Computed values

| Crystal | Case | Functional | Remark | Result |
|---|---|---|---|---|
| α-cristobalite SiO2(101) with 4.9 single silanols per nm² | reaction O-H* + NbF5 → O-NbF4* + HF (first ligand exchange), 1.63 nm² cell | HSE06-D3(BJ)//r2SCAN+rVV10 with a ωB97M-V cluster correction | r2SCAN+rVV10 missed its lab check on barriers | E(TS) − E(adsorbed reactants) 0.70 eV; transition-state energy relative to the separated reactants -0.58 eV; E(TS) − E(adsorbed products) 0.53 eV; overall activation energy (maximum energy increase from any state to any later state, including desorption) 1.11 eV |
| otherwise clean Si(001)-2x1 strained in plane by +3.0% | reaction SiH2Cl* → SiHCl* + H* (decomposition of an adsorbed fragment; the group's H moves to a surface Si atom that is three or more bonds from its site, and its Si atom bonds to a surface Si atom that is two bonds from its site) at the two atoms of one dimer (Si-SiH2Cl and Si-Cl), slab model with a 2.51 nm² lateral cell | rev-vdW-DF2//r2SCAN+rVV10 | r2SCAN+rVV10 missed its lab check on barriers; a bare dimer is flat rather than buckled in some state; a lower path may exist; on this stretched face a flat dimer may be lower | energy barrier 1.30 eV; ΔE‡_rev 2.08 eV |